- gaseous TeH(hmds)⁻, doublet, anion of: (bis(trimethylsilyl)amido)hydridotellurium: ωB97X-D3(BJ) Te-H distance (center to ligand) 1.651 Å, Te-N distance 2.655 Å, H-Te-N angle 80 degrees